Relaxed structures from a DFT study of Cu on Ga's site in GaAl3P4 (P-43m)

They can include metastable forms and reference structures, such as a clean host or a free molecule. Learned potentials proposed many of the starting structures, and made any amorphous part.

A periodic cell (Al18CuGa5P24, charge -2), relaxed in r2SCAN:
48
Lattice="-5.4726 -5.4726 5.4726 -5.4726 5.4726 5.4726 -5.4726 0 -10.9453" pbc="T T T"
P -6.842 1.367 -6.853
Ga -5.475 0.003 -5.489
Al -8.241 2.76 -5.529
Al -8.248 -2.767 -5.44
P -9.618 -4.138 -4.143
P -6.842 -1.366 -4.107
P -9.579 1.38 -4.108
P -12.268 4.138 -4.145
Al -10.915 -2.768 -2.776
Al -10.996 2.758 -2.764
Al -5.469 -2.723 -2.729
Al -8.216 0.01 -2.746
Al -2.697 0.048 -2.705
P -6.842 -4.102 -1.368
P -9.582 -1.364 -1.374
P -4.084 -1.368 -1.37
P -12.326 1.367 -1.368
P -6.84 1.375 -1.372
P -9.574 4.103 -1.385
Al -8.208 -2.723 -0.002
Ga -10.961 0.002 -0.006
Ga -5.453 0.005 -0.002
Al -8.208 2.754 -0.003
P -9.574 -4.102 1.363
P -12.33 -1.368 1.364
P -6.831 -1.362 1.367
P -9.577 1.374 1.367
P -4.088 1.367 1.364
P -6.841 4.103 1.378
Al -10.948 -2.723 2.724
Al -13.717 0.048 2.698
Al -8.199 0.01 2.739
Al -2.7 -0.048 2.7
Al -5.499 -2.768 2.769
Al -5.42 2.758 2.759
P -6.797 -4.136 4.137
P -9.572 -1.367 4.099
P -4.099 -1.37 4.098
P -6.837 1.379 4.102
P -4.146 4.137 4.137
Al -8.168 -2.768 5.433
Ga -10.94 0.002 5.481
Ga -5.472 -0.013 5.47
Al -8.174 2.76 5.522
Cu -5.471 5.469 5.469
P -6.844 -1.37 6.841
P -9.573 1.368 6.845
Al -8.242 -0.046 8.238

A periodic cell (Al18CuGa5P24, atomic moments summing to 1.2 μB), relaxed in r2SCAN with forces of up to 0.10 eV/Å left:
48
Lattice="-5.4726 -5.4726 5.4726 -5.4726 5.4726 5.4726 -5.4726 0 -10.9453" pbc="T T T"
P -6.84 1.366 -6.84
Al -8.208 -2.754 -5.496
Ga -5.467 -0.009 -5.475
Al -8.2 2.762 -5.491
P -9.598 -4.151 -4.166
P -6.854 -1.376 -4.114
P -9.572 1.394 -4.121
Al -10.955 -2.771 -2.773
Al -13.654 -0.001 -2.755
Al -8.214 0.01 -2.752
Al -10.945 2.786 -2.779
Al -5.478 -2.737 -2.746
Al -2.736 -0.007 -2.713
P -6.85 -4.103 -1.383
P -9.57 -1.387 -1.399
P -4.122 -1.372 -1.369
P -15.015 -1.296 -1.355
P -12.293 1.385 -1.401
P -6.844 1.367 -1.368
P -9.567 4.109 -1.38
Al -8.208 -2.737 -0.003
Ga -10.934 0.001 -0.024
Ga -5.479 -0.002 0.016
Al -8.206 2.742 -0.002
P -9.567 -4.104 1.376
P -12.293 -1.368 1.361
P -6.844 -1.388 1.393
P -1.396 -1.287 1.35
P -9.569 1.368 1.363
P -4.125 1.385 1.392
P -6.845 4.113 1.376
Al -10.939 -2.735 2.739
Al -13.681 -0.009 2.707
Al -8.2 0.011 2.746
Al -2.759 0.005 2.749
Al -5.462 -2.772 2.77
Al -5.466 2.785 2.771
P -9.564 -1.371 4.107
P -4.11 -1.37 4.111
P -6.841 1.395 4.115
P -6.829 -4.147 4.166
Al -8.212 -2.749 5.488
Ga -10.946 -0.005 5.468
Ga -5.471 0.009 5.469
Al -8.211 2.766 5.483
Cu -5.469 5.391 5.459
P -6.83 -1.369 6.826
P -9.572 1.368 6.838

A periodic cell (Al18CuGa5P24, charge +2, atomic moments summing to 1.1 μB), relaxed in r2SCAN:
48
Lattice="-5.4726 -5.4726 5.4726 -5.4726 5.4726 5.4726 -5.4726 0 -10.9453" pbc="T T T"
P -6.866 1.383 -6.824
Al -8.202 -2.766 -5.507
Ga -5.49 -0.012 -5.47
Al -8.208 2.784 -5.44
P -9.581 -4.203 -4.116
P -12.297 -1.389 -4.118
P -6.867 -1.388 -4.111
P -9.577 1.389 -4.119
P -4.118 1.37 -4.114
Al -13.634 0.029 -2.779
Al -8.211 0.003 -2.751
Al -2.779 -0.031 -2.774
Al -10.896 2.788 -2.76
Al -10.967 -2.77 -2.743
Al -5.466 2.725 -2.729
P -9.56 -1.391 -1.397
P -4.137 -1.356 -1.376
P -15.048 -1.266 -1.353
P -12.287 1.388 -1.405
P -6.848 1.363 -1.372
P -9.568 4.12 -1.356
Al -8.21 -2.751 -0.003
Ga -10.914 0 -0.024
Ga -5.498 -0.002 0.017
Al -8.205 2.727 -0.004
P -6.842 4.126 1.348
P -12.277 -1.352 1.368
P -6.851 -1.394 1.389
P -1.375 -1.267 1.357
P -9.562 1.368 1.368
P -4.131 1.388 1.398
Al -5.452 -2.772 2.737
Al -8.201 0.001 2.741
Al -10.951 2.724 2.721
Al -5.515 2.788 2.748
Al -13.634 -0.032 2.765
Al -2.779 0.035 2.771
P -6.847 -4.201 4.12
P -9.549 -1.387 4.101
P -4.12 -1.393 4.113
P -12.301 1.374 4.106
P -6.837 1.39 4.113
Al -8.201 2.785 5.431
Cu -5.473 -5.46 5.469
Al -8.214 -2.763 5.499
Ga -10.919 -0.008 5.455
Ga -5.472 0.011 5.47
P -9.551 1.383 6.825

A periodic cell (Al18CuGa5P24, charge +4), relaxed in r2SCAN with forces of up to 0.10 eV/Å left:
48
Lattice="-5.4726 -5.4726 5.4726 -5.4726 5.4726 5.4726 -5.4726 0 -10.9453" pbc="T T T"
P -6.853 1.374 -6.831
Al -8.179 -2.74 -5.515
Ga -5.477 -0.018 -5.469
Al -8.194 2.76 -5.428
P -9.56 -4.202 -4.143
P -12.297 -1.382 -4.111
P -6.857 -1.368 -4.108
P -9.574 1.384 -4.115
Al -13.635 0.041 -2.765
Al -2.792 -0.04 -2.776
Al -10.883 2.788 -2.764
Al -10.97 -2.768 -2.744
Al -8.204 -0.003 -2.737
Al -5.462 2.712 -2.724
P -6.825 -4.092 -1.368
P -9.551 -1.394 -1.394
P -4.145 -1.35 -1.371
P -12.279 1.396 -1.399
P -6.848 1.377 -1.364
P -9.567 4.13 -1.362
P -15.054 -1.269 -1.314
Al -8.207 -2.765 -0.003
Ga -10.912 -0.012 -0.033
Ga -5.507 -0.008 0.021
Al -8.207 2.731 -0.007
P -1.376 -1.279 1.32
P -9.591 -4.095 1.357
P -12.267 -1.35 1.363
P -6.855 -1.395 1.387
P -9.558 1.38 1.362
P -4.141 1.395 1.4
P -6.846 4.134 1.352
Al -5.448 -2.767 2.733
Al -8.21 -0.013 2.728
Al -10.956 2.713 2.713
Al -13.619 -0.044 2.766
Al -2.777 0.04 2.76
Al -5.536 2.79 2.758
P -6.855 -4.203 4.142
P -9.558 -1.377 4.098
P -4.12 -1.389 4.107
P -6.845 1.379 4.108
Al -8.219 2.76 5.419
Cu -5.477 -5.437 5.475
Al -8.232 -2.743 5.513
Ga -10.927 -0.017 5.454
Ga -5.469 0.008 5.468
P -9.564 1.372 6.83

A periodic cell (Al18CuGa5P24, charge +4, atomic moments summing to 1.1 μB), relaxed in r2SCAN with forces of up to 0.22 eV/Å left:
48
Lattice="-5.4726 -5.4726 5.4726 -5.4726 5.4726 5.4726 -5.4726 0 -10.9453" pbc="T T T"
P -6.924 1.365 -6.816
Al -8.134 -2.683 -5.592
Ga -10.94 -0.009 -5.471
Ga -5.477 -0.006 -5.463
Al -8.175 2.73 -5.327
P -9.278 -4.549 -4.564
P -6.859 -1.38 -4.131
P -4.096 1.338 -4.122
P -9.591 1.356 -4.106
Al -8.188 -0.002 -2.766
Al -10.887 2.796 -2.808
Al -2.795 -0.054 -2.744
Al -13.659 0.159 -2.743
Al -5.419 2.657 -2.709
Al -11.183 -2.542 -2.525
P -9.512 -1.409 -1.404
P -4.153 -1.393 -1.393
P -12.188 1.406 -1.39
P -6.856 1.356 -1.379
P -9.591 4.13 -1.386
P -14.692 -0.639 -0.639
Al -8.196 -2.786 0.008
Ga -5.527 -0.053 -0.035
Ga -10.855 -0.005 -0.015
Al -8.227 2.733 -0.047
Cu -0.335 0.114 0.102
P -4.12 1.34 1.349
P -6.872 4.132 1.334
P -12.17 -1.382 1.383
P -6.878 -1.387 1.366
P -1.448 -1.383 1.364
P -9.541 1.379 1.36
Al -5.805 2.44 2.455
Al -5.52 -2.743 2.73
Al -8.236 -0.033 2.727
Al -10.966 2.706 2.688
Al -13.579 -0.105 2.778
Al -2.816 -0.008 2.752
P -6.924 -4.116 4.088
P -9.583 -1.379 4.103
P -4.161 -1.401 4.1
P -12.312 1.361 4.08
P -6.887 1.334 4.15
Ga -10.943 -0.021 5.447
Al -8.277 2.735 5.437
Al -8.262 -2.725 5.49
P -6.908 -1.338 6.849
P -9.629 1.381 6.842

A periodic cell (Al18CuGa5P24, charge -1, atomic moments summing to 0.6 μB), relaxed in r2SCAN:
48
Lattice="-5.4726 -5.4726 5.4726 -5.4726 5.4726 5.4726 -5.4726 0 -10.9453" pbc="T T T"
P -6.871 1.381 -6.84
Al -8.241 -2.792 -5.456
Ga -5.499 -0.001 -5.492
Al -8.238 2.791 -5.499
P -9.59 -4.187 -4.109
P -6.86 -1.381 -4.113
P -9.588 1.395 -4.115
P -4.122 1.365 -4.122
Al -10.926 -2.789 -2.764
Al -13.664 -0.026 -2.75
Al -8.223 0.009 -2.756
Al -10.969 2.789 -2.765
Al -5.48 -2.735 -2.736
Al -2.745 0.017 -2.749
P -9.578 -1.377 -1.386
P -4.109 -1.367 -1.382
P -12.306 1.376 -1.388
P -6.846 1.364 -1.376
P -9.573 4.106 -1.367
Al -8.212 -2.732 0
Cu -16.41 -0.002 -0.002
Ga -10.946 -0.002 -0.011
Ga -5.472 -0.005 0.004
Al -8.209 2.737 -0.003
P -12.314 -1.362 1.376
P -6.84 -1.38 1.384
P -1.365 -1.28 1.357
P -9.573 1.366 1.371
P -4.118 1.373 1.382
P -6.848 4.107 1.363
Al -10.942 -2.733 2.73
Al -13.677 0.021 2.746
Al -2.756 -0.019 2.745
Al -5.49 -2.794 2.764
Al -8.198 0.006 2.751
Al -5.449 2.787 2.757
P -6.836 -4.193 4.114
P -9.56 -1.383 4.11
P -4.117 -1.396 4.111
P -12.301 1.368 4.121
P -6.833 1.393 4.108
Al -8.181 -2.792 5.456
Ga -10.924 0 5.484
Ga -5.473 -0.009 5.468
Al -8.182 2.789 5.49
P -6.827 -1.395 6.827
P -9.549 1.379 6.837
P -9.586 -1.286 9.578

A periodic cell (Al18CuGa5P24, charge +1, atomic moments summing to 1.7 μB), relaxed in r2SCAN with forces of up to 0.11 eV/Å left:
48
Lattice="-5.4726 -5.4726 5.4726 -5.4726 5.4726 5.4726 -5.4726 0 -10.9453" pbc="T T T"
P -6.845 1.376 -6.834
Al -8.206 -2.736 -5.499
Ga -5.47 -0.007 -5.467
Al -8.214 2.75 -5.453
P -9.599 -4.134 -4.137
P -6.852 -1.377 -4.108
P -9.57 1.368 -4.107
Al -10.916 2.752 -2.751
Al -10.965 -2.742 -2.745
Al -8.202 0 -2.738
Al -2.737 -0.014 -2.736
Al -5.469 2.732 -2.734
P -6.844 -4.1 -1.38
P -9.566 -1.382 -1.386
P -4.113 -1.366 -1.372
P -12.304 1.381 -1.384
P -6.841 1.371 -1.367
P -9.572 4.111 -1.369
P -15.073 -1.329 -1.342
Al -8.207 -2.742 -0.004
Ga -10.934 -0.005 -0.014
Ga -5.481 -0.004 0.005
Cu -0.001 0.001 0
Al -8.207 2.737 -0.004
P -1.35 -1.335 1.341
P -9.57 -4.1 1.372
P -12.301 -1.364 1.366
P -6.846 -1.382 1.378
P -9.572 1.371 1.361
P -4.112 1.382 1.379
P -6.842 4.113 1.363
Al -5.45 -2.741 2.737
Al -13.676 -0.015 2.729
Al -8.212 -0.002 2.73
Al -2.734 0.023 2.733
Al -10.947 2.733 2.726
Al -5.501 2.752 2.744
P -6.815 -4.133 4.131
P -9.563 -1.379 4.099
P -4.098 -1.364 4.095
P -6.846 1.367 4.101
Al -8.202 2.749 5.447
Al -8.206 -2.737 5.493
Ga -10.941 -0.008 5.458
Ga -5.471 0.006 5.469
P -6.845 -1.361 6.846
P -9.573 1.375 6.83
Al -8.208 0.025 8.205

A periodic cell (Al18CuGa5P24, charge +3, atomic moments summing to 0.6 μB), relaxed in r2SCAN:
48
Lattice="-5.4726 -5.4726 5.4726 -5.4726 5.4726 5.4726 -5.4726 0 -10.9453" pbc="T T T"
P -6.859 1.381 -6.826
Al -8.195 -2.76 -5.514
Ga -5.483 -0.018 -5.469
Al -8.195 2.772 -5.438
P -9.583 -4.194 -4.135
P -12.294 -1.383 -4.119
P -6.865 -1.378 -4.113
P -9.578 1.396 -4.122
Al -13.629 0.03 -2.784
Al -2.779 -0.041 -2.768
Al -10.896 2.785 -2.761
Al -10.969 -2.774 -2.747
Al -8.209 0.001 -2.749
Al -5.465 2.721 -2.728
P -6.832 -4.094 -1.37
P -9.558 -1.387 -1.398
P -4.142 -1.353 -1.375
P -12.287 1.391 -1.406
P -6.845 1.37 -1.368
P -9.568 4.123 -1.358
P -15.035 -1.259 -1.348
Al -8.209 -2.755 -0.003
Ga -10.916 -0.003 -0.029
Ga -5.498 -0.005 0.021
Al -8.205 2.724 -0.004
P -9.586 -4.097 1.362
P -6.851 -1.391 1.393
P -12.273 -1.348 1.367
P -1.388 -1.26 1.351
P -9.564 1.373 1.366
P -4.132 1.391 1.401
P -6.843 4.129 1.352
Al -5.447 -2.776 2.741
Al -8.204 -0.003 2.74
Al -10.953 2.721 2.719
Al -5.518 2.784 2.749
Al -13.635 -0.042 2.761
Al -2.784 0.033 2.776
P -6.844 -4.194 4.138
P -9.552 -1.379 4.102
P -4.123 -1.386 4.114
P -6.838 1.396 4.115
Al -8.214 2.775 5.43
Al -8.22 -2.76 5.506
Ga -10.925 -0.014 5.454
Ga -5.472 0.007 5.47
Cu -5.471 5.457 5.468
P -9.558 1.381 6.826

A periodic cell (Al36CuGa11P48, charge -2), relaxed in r2SCAN:
96
Lattice="5.4726 10.9453 5.4726 5.4726 5.4726 -10.9453 -5.4726 10.9453 -5.4726" pbc="T T T"
P 1.365 15.048 -12.333
Al 2.724 13.685 -10.961
Ga -0.002 16.414 -10.963
Al 2.738 19.156 -10.954
P 4.104 9.561 -9.58
P 1.371 12.311 -9.578
P -1.369 15.045 -9.58
P 4.107 15.037 -9.583
P 1.371 17.785 -9.577
P 4.108 20.517 -9.578
Al 5.515 8.168 -8.247
Al 2.74 10.927 -8.22
Al -0.01 13.666 -8.207
Al 5.487 13.685 -8.198
Al 2.743 16.409 -8.215
Al 5.485 19.153 -8.208
Al 2.74 21.889 -8.206
Al 5.422 24.657 -8.246
P 4.099 6.839 -6.859
P 1.366 9.571 -6.842
P 6.835 9.577 -6.844
P -1.385 12.311 -6.847
P 4.098 12.311 -6.847
P 1.366 15.046 -6.849
P 6.86 15.043 -6.839
P 4.104 17.783 -6.846
P 1.371 20.517 -6.84
P 6.846 20.521 -6.837
P 4.103 23.257 -6.839
Al 2.739 8.193 -5.483
Ga -0.018 10.941 -5.475
Ga 5.479 10.944 -5.47
Al 2.736 13.679 -5.474
Ga 0.003 16.417 -5.466
Ga 5.493 16.412 -5.473
Al 8.244 19.111 -5.517
Al 2.747 19.152 -5.465
Ga 5.47 21.882 -5.481
Al -2.774 13.64 -5.431
Al 8.245 13.71 -5.422
P 1.366 6.838 -4.102
P -1.388 9.574 -4.109
P 4.097 9.573 -4.107
P -4.145 12.276 -4.145
P 1.369 12.312 -4.102
P 6.837 12.309 -4.099
P -1.371 15.049 -4.112
P 4.105 15.044 -4.104
P 9.611 15.083 -4.141
P 1.375 17.782 -4.109
P 6.858 17.78 -4.101
P 4.114 20.523 -4.104
Al -2.778 10.987 -2.779
Al 8.243 16.362 -2.771
Al 2.725 5.454 -2.733
Al -0.016 8.212 -2.749
Al 5.472 8.207 -2.736
Al 2.731 10.937 -2.73
Al -0.009 13.682 -2.736
Al 5.481 13.68 -2.727
Al -2.723 16.417 -2.724
Al 2.74 16.416 -2.733
Al 5.477 19.138 -2.748
Al 0.051 19.182 -2.701
Al 2.702 21.835 -2.703
P 1.366 4.088 -1.369
P -1.376 6.838 -1.376
P 4.099 6.838 -1.376
P 1.363 9.565 -1.365
P -1.374 12.309 -1.374
P 4.1 12.311 -1.369
P 1.367 15.044 -1.367
P 6.842 15.05 -1.359
P -1.37 17.803 -1.371
P 4.107 17.785 -1.37
P 1.332 20.556 -1.335
Al 2.699 19.184 -0.051
Ga -0.001 5.459 -0.001
Al 2.748 8.213 0.014
Ga 5.473 10.94 0.019
Ga 0.001 10.957 0.001
Al 2.738 13.682 0.011
Al 8.198 13.666 0.004
Ga 0.001 16.436 0
Ga 5.464 16.409 -0.003
Cu 0 21.883 0
P 1.373 6.838 1.372
P 4.107 9.571 1.387
P 1.374 12.307 1.373
P 6.845 12.308 1.385
P 4.108 15.049 1.372
P 1.369 17.803 1.368
Al 2.722 16.414 2.722
Al 2.779 10.985 2.778
Al 5.429 13.639 2.771
P 4.145 12.275 4.144

A periodic cell (Al36CuGa11P48, atomic moments summing to 1.2 μB), relaxed in r2SCAN:
96
Lattice="5.4726 10.9453 5.4726 5.4726 5.4726 -10.9453 -5.4726 10.9453 -5.4726" pbc="T T T"
Al 0.005 13.706 -13.696
P 1.376 15.045 -12.307
Ga -0.005 10.959 -10.948
Al 2.739 13.68 -10.94
Ga 0 16.412 -10.947
Al 2.732 19.155 -10.95
P 4.106 9.561 -9.588
P 1.373 12.312 -9.571
P -1.368 15.045 -9.571
P 4.106 15.053 -9.574
P 1.365 17.788 -9.578
P 4.1 20.529 -9.584
Al 0 8.213 -8.211
Al 5.477 8.172 -8.24
Al 2.743 10.931 -8.215
Al -2.752 10.952 -8.189
Al 0.003 13.682 -8.202
Al 5.477 13.686 -8.208
Al 2.734 16.422 -8.209
Al 8.205 16.454 -8.208
Al 5.467 19.162 -8.212
Al 2.736 21.899 -8.217
P 6.839 9.565 -6.861
P 4.105 6.837 -6.847
P 1.376 9.571 -6.843
P -1.365 12.312 -6.839
P 4.101 12.317 -6.85
P 1.369 15.056 -6.835
P 6.841 15.063 -6.847
P 4.095 17.798 -6.842
P 9.577 17.756 -6.834
P 1.366 20.532 -6.846
P 6.837 20.524 -6.838
P 4.098 23.273 -6.849
Al 2.735 2.741 -5.471
Ga 0.001 5.485 -5.473
Al -2.74 8.231 -5.465
Al 2.745 8.207 -5.474
Ga 0.006 10.94 -5.47
Ga 5.477 10.948 -5.486
Al -2.757 13.648 -5.467
Al 2.736 13.683 -5.47
Al 8.232 13.719 -5.48
Ga -0.008 16.422 -5.463
Ga 5.47 16.424 -5.475
Al 8.215 19.137 -5.501
Al 2.726 19.162 -5.469
P 1.381 6.838 -4.098
P -1.351 9.573 -4.092
P 4.111 9.582 -4.107
P -4.105 12.241 -4.114
P 1.373 12.314 -4.101
P 6.852 12.331 -4.116
P -1.381 15.039 -4.104
P 4.099 15.058 -4.105
P 9.632 15.09 -4.135
P 1.359 17.805 -4.085
P 6.842 17.79 -4.107
P 4.094 20.525 -4.099
Al 8.224 16.421 -2.758
Al -2.737 5.473 -2.736
Al 2.736 5.459 -2.726
Al 0.013 8.205 -2.728
Al 5.474 8.21 -2.736
Al -2.727 10.945 -2.731
Al 2.742 10.946 -2.734
Al 0.001 13.682 -2.735
Al 5.472 13.687 -2.744
Al 2.731 16.426 -2.73
Al -0.004 19.194 -2.703
P 1.362 4.088 -1.364
P -1.367 6.842 -1.367
P 4.101 6.844 -1.367
P 1.377 9.578 -1.362
P -1.366 12.319 -1.366
P 4.107 12.321 -1.372
P 6.843 15.049 -1.375
P 1.365 15.054 -1.367
P -1.374 17.794 -1.374
P 4.1 17.799 -1.37
P 1.346 20.564 -1.303
Cu -0.021 0.064 -0.032
Ga 0.001 5.466 0.001
Al 2.744 8.214 0.012
Ga 5.473 10.95 0.005
Ga 0 10.951 0
Al 2.737 13.687 0
Ga 0.001 16.431 0.001
P 1.369 6.844 1.369
P 4.102 9.592 1.377
P 1.36 12.326 1.36
P 6.838 12.319 1.376
P 4.107 15.05 1.369
P 1.375 17.792 1.375
Al 2.734 5.471 2.733
Al 5.446 13.663 2.75

A periodic cell (Al36CuGa11P48, charge -1, atomic moments summing to 0.6 μB), relaxed in r2SCAN:
96
Lattice="5.4726 10.9453 5.4726 5.4726 5.4726 -10.9453 -5.4726 10.9453 -5.4726" pbc="T T T"
P 1.342 17.701 -15.043
Al -0.019 13.728 -13.709
P 1.374 15.046 -12.307
Ga 5.471 10.926 -10.945
Al 2.735 13.674 -10.945
Ga 0.001 16.417 -10.946
Al 2.739 19.159 -10.948
P 4.104 9.552 -9.581
P 1.374 12.305 -9.574
P -1.367 15.041 -9.576
P 4.105 15.043 -9.579
P 1.373 17.79 -9.573
P 4.105 20.531 -9.58
Al 5.491 8.163 -8.23
Al 2.74 10.92 -8.215
Al -0.001 13.668 -8.206
Al 5.477 13.68 -8.205
Al 2.74 16.413 -8.21
Al 5.478 19.162 -8.212
Al 2.739 21.899 -8.211
P 4.101 17.792 -6.85
P 4.103 23.277 -6.853
P 4.096 6.842 -6.836
P 1.367 9.569 -6.837
P 6.838 9.574 -6.848
P -1.375 12.308 -6.848
P 4.098 12.31 -6.849
P 1.366 15.047 -6.844
P 6.841 15.054 -6.849
P 9.578 17.721 -6.82
P 1.368 20.524 -6.846
P 6.845 20.524 -6.841
Al 2.736 8.201 -5.467
Ga -0.006 10.943 -5.471
Ga 5.482 10.952 -5.473
Al 2.736 13.68 -5.474
Al 8.247 13.743 -5.454
Ga -0.006 16.414 -5.467
Ga 5.476 16.42 -5.474
Al 8.228 19.113 -5.507
Al 2.738 19.155 -5.473
Ga 5.473 21.894 -5.488
Al -2.777 13.618 -5.448
P 1.371 6.832 -4.093
P -1.367 9.572 -4.101
P 4.104 9.581 -4.103
P 1.37 12.317 -4.1
P 6.857 12.336 -4.109
P -1.386 15.035 -4.109
P 4.1 15.05 -4.105
P 9.6 15.136 -4.106
P 1.365 17.793 -4.102
P 6.84 17.791 -4.103
P 4.116 20.524 -4.12
Al 2.728 5.445 -2.728
Al -0.004 8.204 -2.738
Al 5.471 8.207 -2.735
Al 2.733 10.943 -2.732
Al -2.735 10.953 -2.734
Al -0.003 13.686 -2.733
Al 5.474 13.686 -2.734
Al -2.728 16.422 -2.728
Al 2.736 16.425 -2.734
Al 8.204 16.405 -2.736
Al 5.469 19.149 -2.743
Al 0.034 19.203 -2.712
Al 2.73 21.857 -2.738
P 1.36 4.073 -1.365
P -1.372 6.835 -1.372
P 4.095 6.836 -1.373
P 1.366 9.57 -1.368
P -1.364 12.317 -1.363
P 4.097 12.32 -1.373
P 6.834 15.049 -1.357
P 1.366 15.058 -1.367
P -1.366 17.816 -1.373
P 4.1 17.793 -1.369
P 1.362 20.582 -1.353
Al 2.74 8.208 0.006
Ga 0.001 10.949 0.001
Ga 5.469 10.946 0.004
Al 2.734 13.689 0.006
Al 8.201 13.674 0.003
Ga 0.001 16.444 0.001
Ga 5.464 16.417 0.003
Al 2.715 19.195 -0.034
Cu 0.005 21.891 -0.013
P 1.369 6.837 1.37
P 4.099 9.578 1.37
P 1.361 12.318 1.36
P 6.842 12.31 1.374
P 4.107 15.045 1.378
P 1.373 17.813 1.367
Al 2.741 10.972 2.738
Al 2.726 16.417 2.726
Al 5.436 13.628 2.765

A periodic cell (Al36CuGa11P48, charge +1, atomic moments summing to 1.7 μB), relaxed in r2SCAN:
96
Lattice="5.4726 10.9453 5.4726 5.4726 5.4726 -10.9453 -5.4726 10.9453 -5.4726" pbc="T T T"
Al 0.002 13.702 -13.698
P 1.362 15.056 -12.315
Al 2.755 8.203 -10.921
Ga 0.004 10.954 -10.943
Al -2.729 13.689 -10.947
Al 2.737 13.691 -10.945
Ga 0 16.424 -10.941
Al 2.736 19.153 -10.947
P 4.11 9.589 -9.573
P 1.373 12.321 -9.576
P -1.369 15.053 -9.574
P 4.102 15.057 -9.576
P 1.371 17.792 -9.575
P 4.104 20.523 -9.575
P 6.839 23.26 -9.577
Al 2.739 5.486 -8.212
Al -0.002 8.216 -8.201
Al 5.461 8.202 -8.22
Al -2.739 10.96 -8.205
Al 2.734 10.952 -8.205
Al 0.002 13.688 -8.208
Al 5.47 13.69 -8.212
Al 2.734 16.421 -8.207
Al 5.476 19.156 -8.206
Al 2.735 21.888 -8.209
P 4.101 23.265 -6.851
P 4.102 6.846 -6.839
P 1.37 9.58 -6.842
P 6.842 9.571 -6.849
P -1.367 12.319 -6.842
P 4.105 12.323 -6.844
P 1.37 15.052 -6.838
P 6.837 15.059 -6.839
P 4.099 17.795 -6.845
P 1.366 20.522 -6.84
P 6.858 20.51 -6.835
Ga 0.001 5.482 -5.468
Al -2.754 8.231 -5.468
Al 2.736 8.216 -5.47
Cu -5.461 10.927 -5.461
Ga 5.47 10.949 -5.478
Ga 0.004 10.952 -5.471
Al -2.748 13.675 -5.483
Al 2.735 13.684 -5.468
Al 8.214 13.7 -5.48
Ga -0.006 16.42 -5.475
Ga 5.464 16.426 -5.472
Al 2.732 19.157 -5.472
P 1.369 6.848 -4.1
P -1.371 9.584 -4.109
P 4.107 9.58 -4.104
P -4.14 12.295 -4.14
P 1.37 12.319 -4.1
P 6.85 12.321 -4.105
P -1.377 15.044 -4.102
P 4.105 15.05 -4.105
P 9.588 15.089 -4.128
P 1.365 17.792 -4.094
P 6.838 17.79 -4.102
P 4.099 20.522 -4.102
Al -2.753 10.945 -2.752
Al 0.025 2.731 -2.718
Al -2.733 5.478 -2.732
Al 2.74 5.48 -2.738
Al 0 8.218 -2.735
Al 5.475 8.211 -2.738
Al 2.737 10.947 -2.738
Al -0.002 13.68 -2.736
Al 5.47 13.683 -2.738
Al 2.735 16.416 -2.736
Al -0.009 19.173 -2.73
P 1.373 4.116 -1.363
P -1.371 6.852 -1.371
P 4.101 6.85 -1.367
P 1.368 9.584 -1.369
P -1.379 12.317 -1.378
P 4.098 12.321 -1.371
P 1.369 15.049 -1.367
P 6.842 15.049 -1.372
P -1.369 17.793 -1.368
P 4.091 17.794 -1.369
P 1.343 20.563 -1.357
Ga 0.001 5.487 0.001
Al 2.732 8.217 -0.001
Ga -0.001 10.95 0
Ga 5.473 10.953 -0.007
Al 2.737 13.682 0.005
Ga -0.002 16.416 -0.001
P 1.373 6.85 1.374
P 4.106 9.586 1.365
P 1.379 12.316 1.381
P 6.843 12.317 1.367
P 4.108 15.037 1.386
Al 2.732 5.473 2.734
Al 2.752 10.941 2.753
P 4.15 12.28 4.149

A periodic cell (Al18CuGa5P24, charge -1, atomic moments summing to 0.6 μB), relaxed in r2SCAN:
48
Lattice="-5.4726 -5.4726 5.4726 -5.4726 5.4726 5.4726 -5.4726 0 -10.9453" pbc="T T T"
Al -8.16 -0.025 -8.225
P -9.563 -1.346 -6.85
P -6.85 1.375 -6.822
Al -8.261 -2.749 -5.457
Ga -5.476 0.001 -5.467
Al -8.266 2.754 -5.499
P -9.671 -4.094 -4.125
P -6.854 -1.375 -4.098
P -9.592 1.368 -4.092
P -12.251 4.119 -4.1
Al -10.959 -2.729 -2.73
Al -5.467 -2.723 -2.724
Al -8.215 0.007 -2.735
Al -2.662 0.025 -2.705
Al -10.998 2.718 -2.722
P -6.866 -4.104 -1.386
P -9.586 -1.353 -1.353
P -4.063 -1.373 -1.378
P -6.827 1.371 -1.376
P -9.593 4.089 -1.367
P -12.354 1.347 -1.342
Al -8.213 -2.729 0.003
Ga -10.975 -0.001 0.018
Ga -5.437 -0.002 -0.018
Al -8.206 2.739 -0.006
P -4.064 1.355 1.348
P -9.561 -4.108 1.385
P -12.354 -1.365 1.375
P -6.828 -1.36 1.352
P -9.583 1.375 1.374
P -6.825 4.093 1.365
Al -10.95 -2.724 2.723
Al -5.458 -2.724 2.731
Al -13.756 0.024 2.707
Al -8.2 0.002 2.734
Al -5.422 2.725 2.727
P -6.748 -4.088 4.124
P -9.569 -1.373 4.096
P -6.825 1.371 4.092
P -4.156 4.116 4.103
Al -8.159 -2.748 5.453
Ga -10.942 0.005 5.462
Ga -5.478 -0.008 5.468
Al -8.147 2.756 5.499
Cu -5.47 5.451 5.469
P -9.57 1.382 6.819
P -6.852 -1.352 6.851
Al -8.259 -0.021 8.221
